Computed values

With HSE06 on r2SCAN geometries, we obtain for a Zn atom (bonded to 4 O; 2.45 Å from the defect) at interstitial H (charge +1; as a hydroxyl; nearest metals Zn at 2.5 Å, Zn at 2.5 Å, Zn at 2.5 Å, In at 2.7 Å and In at 2.8 Å) in amorphous In-Zn oxide (In:Zn = 1:1) (remark: such values missed their lab check; a learned potential made the glass; includes a lasting rearrangement of the glass) a quadrupole coupling C_Q of ⁶⁷Zn of -22.2 MHz.
With HSE06 on r2SCAN geometries, we obtain for a Zn atom (bonded to 4 O at 1.92 to 2.08 Å) (the lower in coupling of 2 such) in amorphous Ga-Zn oxide (Ga:Zn = 1:5) (defect-free, quenched sample 6) (remark: such values missed their lab check; a learned potential made the glass) a quadrupole coupling C_Q of ⁶⁷Zn of 22.6 MHz.
With LAK on r2SCAN geometries, we obtain for a Zn atom (with a share of the trapped electrons; neighbours O at 1.96, 2.02 and 2.03 Å; nearest metal Zn at 2.51 Å; 2.81 Å from the defect) at interstitial H (charge -1; as a hydroxyl; nearest metals Zn at 2.3 Å, Zn at 2.3 Å, Zn at 2.6 Å, Zn at 2.7 Å and In at 2.8 Å) in a-InGaZnO (In:Ga:Zn = 1:3:6) (remark: such values missed their lab check; a learned potential made the glass; metals trap two of the electrons, and in HSE06 such forms are almost never as stable as charge +1) a quadrupole coupling C_Q of ⁶⁷Zn of -8.0 MHz and a field-gradient asymmetry η of 0.78.
With r²SCAN, we obtain for a Zn atom (bonded to 4 O and 1 H; to 5 O without the defect; 1.92 Å from the defect) at an O vacancy holding one H (charge +1; as H on metal; the missing O was bonded to 2 Ga and 1 Zn; nearest metals Ga at 1.7 Å, Zn at 2.0 Å, Ga at 2.5 Å, Zn at 2.9 Å and Ga at 3.1 Å) in amorphous Ga-Zn mixed oxide with a molar Ga-to-Zn ratio of 2:1 (remark: such values missed their lab check; a learned potential made the glass; includes a lasting rearrangement of the glass) a quadrupole coupling C_Q of ⁶⁷Zn of 21.5 MHz and a field-gradient asymmetry η of 0.53.